* ZnHfTa2O8 (P-421m): HSE06 high-frequency dielectric constant 4.47, lowest Γ-point optical vibrational wavenumber 47 cm^-1, highest phonon frequency at Γ with the non-analytical term correction 906 cm^-1
* LiBi4S7 (P-3m1): r²SCAN+rVV10 (remark: the magnetic order is undecided) net magnetization 0.0 μB per atom
* Li6BiTaO8 (P2): HSE06 calculated density 5.94 g/cc, formation energy ΔEcp relative to the most competing phases 16 meV per atom
* monoclinic In1 Mg5 Sb4 (Cm): r2SCAN net magnetization 0.0 μB per atom